Calculated properties

| formula | symmetry | system | method | remark | result |
|---|---|---|---|---|---|
| monoclinic HfO$_{2}$ | P2$_{1}$/c | S atom occupying an O lattice site, O site with Hf coordination number 3 and average bond distance 2.08 Å, supercell moment 0 μB for charge +6, 1 μB for charge +5, metastable atomic arrangement for charge +6 | DD-r2SCAN | it has rearranged away from the named sites; the same atoms are lower as another defect; one charge is never the lowest (negative U); an unsure charge correction | ε(6+/5+) − E$_{v}$ 1.41 eV; E$_{c}$ − ε(6+/5+) 5.17 eV |
| α-Al$_{2}$O$_{3}$ | R-3c | interstitial Au | HSE06 | a lower state may be missing; spin-orbit coupling matters here, and is left out; the carriers may be the host's own; less sure for a partly filled d or f shell; an unsure finite-size correction; a charge may not be stable; the host's gap may be too narrow; the guest may have taken a host atom's site; this method missed its lab check | ε(5+/4+) − E$_{v}$ 0.44 eV; E$_{c}$ − ε(5+/4+) 7.67 eV |
| Ti on Mo's site beside O on S's site in free-standing monolayer 2H-MoS2 | - | - | dielectric-dependent range-separated hybrid r2SCAN | such values missed their lab check | ε(+/0) − E$_{v}$ 0.24 eV; donor ionization energy (+/0) 2.51 eV; absolute (+1/0) transition level (vacuum level = 0) -6.41 eV; acceptor ionization energy (0/-) 1.22 eV; E$_{c}$ − ε(0/-) 1.53 eV; absolute (0/-1) transition level (vacuum level = 0) -5.44 eV |
| beta-N$_{4}$Si$_{3}$ | - | O atom occupying a N lattice site, N site, CN = 3 (Si), d$_{avg}$ = 1.73 Å, M = 1 μB (q = 0), 0 μB (q = -1) | HSE06 | one charge is never the lowest (negative U) | acceptor ionization energy (0/-) 3.74 eV; E$_{c}$ − ε(0/-) 2.03 eV |
| substitutional Pd on the Mo site in freestanding 2H-MoTe$_{2}$ monolayer | - | - | r2SCAN+rVV10 | such values missed their lab check | acceptor ionization energy (0/-) 0.86 eV; E$_{c}$ − ε(0/-) 0.32 eV; absolute (0/-1) transition level (vacuum level = 0) -4.22 eV; ε(-/2-) − E$_{v}$ 1.58 eV; E$_{c}$ − ε(-/2-) -0.41 eV; absolute (-1/-2) transition level (vacuum level = 0) -3.50 eV |
| Ge4Se3S | P-1 | interstitial F, an ordered alloy | r2SCAN+rVV10 with HSE06 band edges | a lower state may be missing | ε(+/-) − E$_{v}$ 0.83 eV; E$_{c}$ − ε(+/-) 0.63 eV |
| 3C-SiC | F-43m | Bi on Si's site | r2SCAN with HSE06 band edges + a hydrogenic model with r2SCAN's band mass | spin-orbit coupling matters here, and is left out; this method missed its lab check | ε(+/0) − E$_{v}$ 2.19 eV; donor ionization energy (+/0) 0.04 eV |
| P_Se in free-standing monolayer InSe | - | - | HSE06 | such values missed their lab check | ε(+/0) − E$_{v}$ 0.63 eV; donor ionization energy (+/0) 1.63 eV; absolute (+1/0) transition level (vacuum level = 0) -5.80 eV; acceptor ionization energy (0/-) 1.14 eV; E$_{c}$ − ε(0/-) 1.13 eV; absolute (0/-1) transition level (vacuum level = 0) -5.30 eV |